Calculated properties

Calculations on MnVB2 (Amm2, No. 38) with PBEsol yield an atomic volume of 8.4 Å³ per atom.
Calculations on the (10-10) surface plane of 2H-silicon carbide (H-capped slab of thickness 8.0 Å) with r2SCAN yield an electron affinity of 1.82 eV.
With PBE+D3, we obtain for the (0001) surface of corundum-type In2O3 (R-3c) (7.3 Å film) a surface energy of 1.25 J/m².
Calculations on a neutral Al vacancy defect (4-fold site) in Al2CS (Cm, No. 8) (-1.6% biaxial strain in the (11-20) plane of the ordered structure, 32-atom supercell, referenced to the pure elements) with SevenNet-l3i5+D3(BJ) (machine-learned potential) yield a formation energy of 4.32 eV.
With PBE, we obtain for Sr5Sb2PO12 (P-1, No. 2) a ΔEf of -2.17 eV per atom.
With PBE, we obtain for monoclinic Cr3Se4 a closest atom–atom distance of 2.504 Å.
Experiment gives MgO (Fm-3m) an electron affinity of 1 eV. Calculations on the (001) surface of MgO (Fm-3m) (4.3 Å film) with vdW-DF yield an electron affinity of 1.73 eV.
With WC, we obtain for the (0001) surface plane of AlGaO3 (R-3, No. 148) (slab thickness = 13.4 Å) (remark: doubtful: it includes the strain energy of another functional's geometry) a surface energy of 1.17 J/m².